First-principles data

Compound	System	Functional	Remark	Result
non-crystalline In–Ga–Zn oxide with [In]:[Ga]:[Zn] = 4:2:3	O atom (bonded to 3 In and 1 Zn; 3.36 Å from the defect) at interstitial H (charge +1; as a hydroxyl; nearest metals In at 2.6 Å, In at 2.6 Å, In at 2.7 Å, Ga at 2.8 Å and In at 3.0 Å)	LAK on r2SCAN geometries	such values missed their lab check; a learned potential made the glass	quadrupole coupling C_Q of ¹⁷O -2.28 MHz
non-crystalline Ga-Zn oxide of metal composition Ga:Zn = 1:5	O atom (bonded to 1 Ga and 3 Zn; 2.81 Å from the defect) at an O vacancy holding one H (charge +1; as H on metal; the missing O was bonded to 1 Ga and 3 Zn; nearest metals Zn at 1.5 Å, Zn at 2.1 Å, Zn at 2.1 Å, Ga at 2.4 Å and Zn at 3.4 Å)	r²SCAN	such values missed their lab check; a learned potential made the glass	quadrupole coupling C_Q of ¹⁷O -3.56 MHz; field-gradient asymmetry η 0.75